Computed values

| Crystal | Symmetry | Case | Theory | Remark | Result | measured |
|---|---|---|---|---|---|---|
| amorphous mixed oxide of indium, gallium and zinc in the atomic proportions 1:3:6 | - | Zn atom (bonded to 4 O at 1.89 to 2.05 Å), pristine, quenched model 3 | r²SCAN with semicore states | such values missed their lab check; a learned potential made the glass | quadrupole coupling C_Q of ⁶⁷Zn 15.3 MHz | - |
| C1 Ta1(110) surface | Fm-3m | bulk cleaved between atomic layers separated by 1.58 Å, 15.8 Å slab with Ta and C in each outermost layer, after relaxation in the 1×1 in-plane cell | r2SCAN meta-GGA | may depend on the slab's thickness; r2SCAN probably overstates the clean faces' magnetism | work function 3.97 eV | C1 Ta1 (Fm-3m): work function = 3.93 eV (298 K) |
| AlMe2Cl adsorbed on hydroxylated tetragonal SrTiO3(001), SrO-ended, with 3.3 OH that bridge two Sr and 3.3 lattice OH per nm² | - | non-dissociative adsorption, θ = 0.83 nm⁻² | r²SCAN+rVV10 | partly dissociated, with a bond stretched by over 18%; the real surface's reconstruction is left out; the surface is metastable, as it has a lower form | net Bader charge on the adsorbate 0.02 e; vacuum level shift on adsorption 1.06 eV | - |
| Si dangling bond (backed by two Ge and one O) with added Cl near the interface of HfO2/SiO2 on Si0.75Ge0.25(001) strained to Si | - | 0.4-Å depth in Si0.75Ge0.25 relative to interface 4, where the lower (001) face of Si0.75Ge0.25 meets SiO2 | HSE06 hybrid DFT | one site in one model; the site was built around H, so may be tight; a lower structure may be missing; not checked against measurements | passivation reaction energy (negative if exothermic) exchanging atoms with Cl2 molecules (Fermi level at mid-gap of Si0.75Ge0.25) -3.05 eV; passivation reaction energy (negative if exothermic) from HCl, releasing 1/2 H2 (Fermi level at mid-gap of Si0.75Ge0.25) -2.07 eV | - |
| gas-phase dissociation SbCl2(OEt)⁺ → SbCl(OEt)⁺ + Cl | - | - | ωB97M-V//ωB97X-D3(BJ) | not checked against measurements; the ion is at best metastable | dissociation energy at 0 K 1.43 eV | - |
| Ge(100) slab with F surface coverage of 15.6 atoms per square nanometre, built from the bare p(2×2) surface with buckled dimers | - | reaction HF(g) → F(surface) + 1/2 H2(g), 1.28 nm^2 surface supercell | RPBE//r²SCAN+rVV10 | r2SCAN+rVV10 missed its lab check on metals; a rebuilt layer, which a real surface needn't reach | mean reaction energy (from zero up to this coverage) -0.33 eV | - |
| Cu3Al | Pmmn | - | rev-vdW-DF2 | - | formation energy -0.19 eV/atom | Cu3Al (phase not stated): formation enthalpy = -16.8 kcal/mol (298 K) |
| dissociation of adsorbed CH3N(CH2)CH3 into adsorbed CH3N(CH)CH3 and H on the Al/Ni-terminated NiAl(110) surface | - | - | optB88-vdW//rev-vdW-DF2 | not checked against measurements | reaction energy (each species adsorbed separately) 0.25 eV | - |
| tetragonal (P42/nmc) ZrO2 with Ga on 6.25% of the cation sites and V on 6.25% of the cation sites | - | stress-free, one quasi-random Zr28Ga2V2O64 cell | DFT (PBEsol) | the same calculation in r2SCAN+rVV10 missed its lab check; the tetragonal cell is distorted, and is tetragonal only on average | mean static permittivity (at fixed strain) 35.9; lowest principal static permittivity (at fixed strain) 21.1; middle principal static permittivity (at fixed strain) 39.5; highest principal static permittivity (at fixed strain) 47.0 | - |
| amorphous mixed oxide of indium, gallium and zinc in the atomic proportions 4:2:3 | - | O atom (bonded to 1 In and 2 Ga at 1.80 to 2.17 Å), pristine, quenched model 2 | LAK on r²SCAN geometries | such values missed their lab check; a learned potential made the glass | quadrupole coupling C_Q of ¹⁷O 4.66 MHz | - |
| V_O+2H complex in a-InGaO (In:Ga = 1:2) | - | averaged across sites | HSE06 hybrid DFT | a learned potential made the glass; not checked against measurements | lowest single-hop barrier (charge 0, H moves among the metals) 0.91 eV | - |
| the gas-phase reaction MoHCl3(PMe3)2 → MoCl2(PMe3)2 + HCl | - | - | ωB97M(2)//PBE0-D3(BJ) | not checked against measurements; a ground state's spin is unsure | reaction enthalpy at 298 K 161.1 kJ/mol | - |
| NbPd2 | Immm | (110) top surface, current along [1-10], single crystal with fully diffuse surfaces | r²SCAN + a Boltzmann size-effect model | not checked against measurements; its bulk resistivity comes from a calculation that missed its lab check | thin-film resistivity at 295 K (5 nm thick) 18.5 μΩ cm; thin-film resistivity at 295 K (10 nm thick) 14.4 μΩ cm; thin-film resistivity at 295 K (20 nm thick) 12.3 μΩ cm | - |
| Ce-substituted Pca2₁ Hf0.5Zr0.5O2, 6.25% of cation sites | - | (111) thin film under +3% epitaxial strain, equal biaxial, one Hf15Zr15Ce2O64 SQS supercell, single-domain, Cartesian 1 along the longest lattice vector of the polar cell, 3 along +P with fluorite as the zero of polarization | r²SCAN+rVV10 | not checked against measurements | piezoelectric constant d33,f of a clamped film (along its normal) -0.57 pm/V | - |
| reaction Ir(MeCp)(chd)* → Ir(cyclo[CH2CHCHCHCHCH])(MeCp)* + H* on Ir(111) | - | chd: 1,3-cyclohexadiene | RPBE//rev-vdW-DF2 | the reactant is unbound in this method, so this means little | activation barrier from the adsorbed reactant 0.03 eV | - |
| reaction Co(NO)* → Co* + NO* on Co/Si-terminated CoSi(100) precovered with 15.4 Si per nm² | - | cell cross-section 1.17 nm^2 | harmonic transition-state theory on r²SCAN+rVV10//rev-vdW-DF2 | the same calculation in rev-vdW-DF2 missed its lab check on clean surfaces' barriers; the surface itself rearranges; the layer rearranges into a higher form than its reference, and a lower one may exist; the energy of spin polarization is rev-vdW-DF2's; the program warned about an electronic state; the slab's lower magnetic state isn't used | log10 of the backward rate constant in s⁻¹ (300 °C, per site at unit coverages) -4.4 | - |
| the gas-phase dissociative ionization e⁻ + Ge(SiH3) → Ge + SiH3⁺ + 2 e⁻ | - | - | r²SCAN-D4//ωB97X-D3(BJ) | not checked against measurements; an atom's spin-orbit lowering may be too small | thermochemical threshold energy at 0 K 10.64 eV | - |
| a-Si3N4 slab terminated by NH2 (4.3 nm⁻²) and NH (4.3 nm⁻²) | - | reaction N-H* + MoO2Br2 → N-MoO2Br* + HBr at a full inhibitor layer of acetic acid (bound by AcOH + NH2* → C2H3O2* + NH3; 4.3 per nm²), less one molecule per cell,, simulation cell cross-section 1.16 nm² | rev-vdW-DF2//r²SCAN+rVV10 | not checked against measurements; its edge-sharing tetrahedra may be unusually reactive; one patch of a glass that a learned potential made; the slab has a lower form | transition-state energy (relative to the separated reactants) 0.17 eV; activation barrier (from the adsorbed state) 1.24 eV; shift of the transition-state energy by the inhibitor (inhibited less uninhibited surface, each at its best site) 0.91 eV; reaction energy (from the separated reactants to the adsorbed products) -0.13 eV; reaction energy (from the separated reactants to the separated products) 0.14 eV | - |
| Sn vacancy (V_Sn) in a free-standing puckered SnSe monolayer | - | - | r²SCAN+rVV10 | the carrier is lower when delocalised; an unsure charge correction; such values missed their lab check | transition level above valence band (+2/0) -0.33 eV; transition level below conduction band (+2/0) 1.71 eV; transition level relative to the vacuum level (+2/0) -4.98 eV | - |
| (211) surface of antipolar orthorhombic (Pbca) HfO2 | - | long axis a, with water at a chemical potential of -1.5 eV from a free molecule's energy at 0 K, lowest termination found | r²SCAN+rVV10 | not checked against measurements | water coverage 4.5 H2O per nm² | - |
| ZnF2 on Mo(110) | - | - | detailed balance with unit sticking on RPBE//rev-vdW-DF2 | the same calculation in rev-vdW-DF2 missed its lab check on binding energies; an adsorbate has partly split; some starts fell apart, so it may be short-lived | log10 of the desorption rate constant in s⁻¹ (200 °C) -4.2; log10 of the desorption rate constant in s⁻¹ (300 °C) -0.8; log10 of the desorption rate constant in s⁻¹ (400 °C) 1.5 | - |
| an isolated pair of neutral Ne and La atoms | - | lowest electronic state found, spin-unrestricted | scalar-relativistic r²SCAN | - | net number of unpaired spins (0.5 Å apart) 3; net number of unpaired spins (0.6 Å apart) 3; net number of unpaired spins (0.7 Å apart) 1; net number of unpaired spins (1.8 Å apart) 1; net number of unpaired spins (2.8 Å apart) 3; net number of unpaired spins (3 Å apart) 3 | - |
| clean In2O3(111), bixbyite (D5_3) structure | - | ligand transfer O* + BBr3 → O-BBr2* + Br*, which hands Br to a top In atom (originally bonded to 5 O), 1.78 nm^2 surface supercell | RPBE//r²SCAN+rVV10 | not checked against measurements | adsorption energy before reaction (negative if bound) -1.28 eV | - |
| gaseous Ti(HCOO)I3 | - | - | ωB97X-D3(BJ) | - | dipole moment 2.22 D | - |